We ran r2SCAN+rVV10 on the reaction As-Se + HCl → As-Cl + H-Se of one molecule with one As-Se bond in As2Se3 glass (at one 2.43 Å bond picked for a low transition state and for a low product, with the attacked As bonded to 3 Se, and the leaving Se to 2 As at an angle of 88° to the bond, at the transition state) (remark: a learned potential made the glass; the highest of 2 saddles; a higher saddle may lie on the way) and found that its Bader charge on As at the site of attack is 0.63 e, its Bader charge on the leaving Se atom is -0.16 e, its Bader charge of the molecule-derived Cl is -0.63 e and its partial charge (Bader) on the transferred H is 0.12 e.